First-principles data

Crystal; Symmetry; System; Method; Remark; Result; measured
MgZr2In5; Pbam; -; DFT-r2SCAN; -; formation enthalpy -0.34 eV per atom; -
PbMg7Hg8O16; C2/m; -; r2SCANh; without LO-TO splitting; maximum zone-center phonon frequency (no LO-TO splitting) 712 cm-1; -
Cu2CdO4; I41/a; (101) surface, on: cation; DFT-r2SCAN; -; energy of adsorption of NH3 at a metal or metalloid ion site -1.35 eV; -
Cu2ZnGeTeSe3; Cm; -; r2SCAN+rVV10; -; "ρ 5.74 g/cc; formation energy with respect to competing phases 29 meV atom⁻¹; cohesion energy 3.42 eV per atom"; -
LiN3 (lithium azide); C2/m; -; r2SCAN+rVV10, without spin-orbit coupling, over all directions; -; effective mass of electrons 1.39 m_0; -
Zr8NbSi7O32; I-4; -; PBE0; the magnetic order is undecided; "site magnetic moment (max.) 0.40 μB; volume magnetization μ0M 0.02 T"; -
Na4MnO4; P-1; -; harmonic phonons (r2SCAN+U, with PBEsol+U's Born charges); -; "lowest ω_opt(Γ) (r2SCAN+U, < 0 if imaginary) 105 cm-1; r2SCAN+U maximum zone-center phonon frequency without the nonanalytic correction 715 cm-1; min ωph(q) over cell-doubling q (r2SCAN+U, < 0 if imaginary) 53 cm-1; r2SCAN+U most negative phonon frequency (0 if no imaginary modes) 0 cm-1; maximum phonon frequency ω_max calculated with r²SCAN+U 758 cm-1; average vibrational frequency from r2SCAN with a Hubbard U correction 291 cm-1"; -
YNi4In6; I-42m; (100) surface, no spin; DFT-r2SCAN; -; work function Φ 4.18 eV; -
MgGa2H8; P-3m1; -; r2SCAN+rVV10; -; formation enthalpy -0.01 eV per atom; -
La2(CN2)3; R-3c; -; DFT-r2SCAN; -; "ρ 3.10 g/cc; formation energy with respect to competing phases 47 meV atom⁻¹; cohesion energy 6.28 eV per atom"; -
Zn(IO3)2 (zinc iodate); P21; -; DFT-HSE06; -; "theoretical smallest valence-to-conduction band separation at the same k-point 4.96 eV; ρ 4.98 g/cc; formation energy with respect to competing phases -91 meV atom⁻¹"; Zn(IO3)2 (phase not stated): density = 5.063 g/cm³ (278 K)
(100)-oriented La4SnTe3 surface; I4/mmm; -; r2SCAN+rVV10; -; work function Φ 2.98 eV; -
(24-1)-oriented Ba15MgO4F24 surface; Cm; -; DFT-r2SCAN; -; surface energy γ 0.35 J m⁻²; -
Ni2In-type MnPtGa; -; -; DFT-r2SCAN; -; "shear modulus μ 49 GPa; Young's modulus of elasticity 132 GPa"; -
(001)-oriented MgAg2Au surface; I4/mmm; -; DFT-r2SCAN; -; surface energy γ 1.00 J m⁻²; -
HgAu2SnTe2Se2; C2; -; HSE06+D3; -; formation enthalpy -0.11 eV per atom; -